Within DFT-HSE06, a Si dangling bond (backed by three N) with As in place of the Si near the interface of Si3N4 on the polar faces of GaN (1.0 Å into the amorphous Si3N4 from interface 2, the N face, (000-1), of GaN against Si3N4) (remark: one site in one model; not checked against measurements) is found to have a passivation reaction energy (negative if exothermic) exchanging atoms with grey As and Si (Fermi level at mid-gap of GaN) of 2.56 eV.